Calculated properties

As1 Bi1 O4 S4 Ta2, atomically thin sheet by DFT (PBEsol) => hole effective mass (harmonic mean over directions) 0.344 mₑ
As1 Cr1 Se4, atomically thin sheet by DFT (LDA) => calculated energy band gap 0.00 eV
La1 O8 Ta1 Ti2 [No. 119] by MACE-MPA-0 (machine-learned potential) => second-order elastic constant C44 0.49 GPa
C5 Mo2 Ta1 W2 [No. 156], P3m1 order with 17% unlike pairs by DFT (r2SCAN) => V/N 10.6 Å³ per atom
ordered HfSe0.75S1.25, atomically thin sheet, +1.2% biaxial strain in its plane by HSE06@PBE => calculated Eg (direct) 1.692 eV
SnSi2CGe2 [Cm], -1.2% biaxial strain in the (001) plane by PET-MAD-S 1.6 (machine-learned potential) => total energy per atom referenced to zero strain 2.471 meV per atom, average in-plane stress (tensile positive) -1.854 GPa
Al1 Bi1 Mn4 Pd2 [No. 8] by DFT (PBEsol) (remark: not the ground state) => net magnetic moment μ 1.71 μB/atom
Mo2 N3 W1 [No. 187] by DFT (r2SCAN) => N(E) within ~0.4 eV of EF 0.448 states/eV per atom
Ag1 Cu3 O1 S1 [No. 160] by PBE+U+D3 => Debye temperature from elastic wave velocities 147.4 K
Bi1 Pb11 [No. 25], -0.8% uniaxial strain along [001] by DFT (PBEsol) (remark: doubtful: the k-mesh, or the interpolation on it, may be too coarse) => strain averaged over the two transverse directions 0.210 %
Au1 Pd1 Sn8 [No. 21] by DFT (PBEsol) => unit-cell edge length a 6.463 Å, b lattice parameter 11.51 Å, lattice parameter c 6.499 Å, D_calc 8.608 g/cc, average nearest-neighbor distance ⟨dNN⟩ 2.794 Å, distance from gold to the closest atom in its first coordination shell 2.852 Å
NbSi5C6 [P3m1], +0.8% biaxial strain in the (0001) plane by DFT (PBEsol) => (0001) out-of-plane strain -0.269 %
ordered Cd0.6Zn0.4S [No. 160], -2% uniaxial strain along [11-20] by DFT (LDA) => calculated Eg (direct) 0.804 eV
Ba2SrHfTi2O9 [Cmmm], +2% biaxial strain in the (001) plane by DFT (PBE) => total energy per atom referenced to zero strain 9.956 meV per atom, average in-plane stress (tensile positive) 5.946 GPa
C1 O8 Si3 [No. 160] by DFT (PBEsol) => lowest q = 0 optical phonon frequency ν_opt (minus sign if imaginary) -206.9 cm⁻¹
Ga1 N4 Sc2 Y1 [No. 12] by DFT (LDA) => hole effective mass (harmonic mean over directions) 0.431 mₑ
Ag1 Cl2 Li1 [No. 166] by DFT (PBE) => V/N 19.8 Å³ per atom
As1 Pt1 Sr1 [No. 194], -3.6% uniaxial strain along [1-100] by PET-OMat-S (machine-learned potential) (remark: without LO-TO splitting) => highest phonon wavenumber at q = 0 (without LO–TO splitting) 214 cm⁻¹
ordered Sc0.5Al0.5N [No. 160], at 1.5 GPa by DFT (LDA) => calculated Eg (direct) 3.103 eV
rock-salt quicklime [No. 225] by PBE0 => calculated energy band gap 6.38 eV; vs experimental value: band gap 6.9 eV (rocksalt)
Mo6 Pb1 S8 [No. 148], +2.4% biaxial strain in the (0001) plane, other dimensions held by DFT (PBEsol) (remark: doubtful) => N(E) within ~0.4 eV of EF 0.502 states/eV per atom
Al3AsSb2 [P3m1], +1.5% shear strain between [0001] and [1-100] by PET-MAD-S 1.6+D3(BJ) (machine-learned potential) (remark: without LO-TO splitting) => highest phonon wavenumber at q = 0 (without LO–TO splitting) 361 cm⁻¹
ZrO2 [P42/nmc], -0.75% uniaxial strain along [110] by PET-MAD-S 1.6 (machine-learned potential) => total energy per atom referenced to zero strain 0.798 meV per atom, applied uniaxial stress (σ > 0 for tension) -3.060 GPa
O8 P4 Zr7 [No. 2], +1.5% uniaxial strain along [010] by PW91 => calculated Eg (direct) 0.858 eV